Calculated properties

Sc3Ir2Zn(110) surface (#123), 9.0 Å thin film by SG4 (remark: doubtful: it includes the strain energy of another functional's geometry) -> surface energy 1.77 J/m2
CoNi7 (#187), neutral C at an interstitial site, periodic cell with 24 atoms by DFT-r2SCAN (remark: doubtful) -> net spin moment of the cell 17.92 μB
NiB (#15), neutral B on the Ni site, periodic cell with 32 atoms by DFT-HSE06 -> density of states within about 0.4 eV of the Fermi level 0.232 states/eV per atom
MoPd6Zn (#123), neutral B at an interstitial site, periodic cell with 32 atoms by DFT-r2SCAN -> density of states within about 0.4 eV of the Fermi level 0.529 states/eV per atom
Ag2CdSiS2Se2 (#42) by DFT-PBEsol -> calculated widest gap near the Fermi level 0.476 eV, calculated gap between filled and empty levels 0.476 eV
CoPd5As (#123), neutral Co vacancy, pure-element reservoirs, 28-atom supercell by DFT-PBEsol -> formation energy 0.93 eV
Cs2SrPb2Se4(010) surface (#12), 8.6 Å thin film by DFT-PBEsol -> ionization potential 4.19 eV
SnSi11 (P31m), neutral Si vacancy (site 5 of 5), 36-atom cell by DFT-r2SCAN (remark: doubtful) -> net spin moment of the cell 0.499 μB, largest spin moment on one atom 0.117 μB
CaRu4Sn6(001) surface (#121), 9.8 Å thin film by DFT-HSE06 -> density of states within about 0.2 eV of the Fermi level 0.441 states/eV per atom
Au6CuIn2(001) surface (#136), 4.0 Å thin film by HISS -> calculated band gap 0.00 eV
Nb2Si(101) surface (#140), 5.9 Å thin film by DFT-r2SCAN -> mean distance to the nearest neighbour 2.580 Å, distance between the film's outermost nuclei 4.201 Å, shortest distance between two atoms 2.525 Å
ZrMo2O8 (#12), W-on-Mo substitution, 1 of 8 replaced by r2SCAN+rVV10 (remark: doubtful: the cells may differ in a second way, such as a distortion that only some of them made, so their differences needn't come from the stated change) -> substitution energy -0.56 eV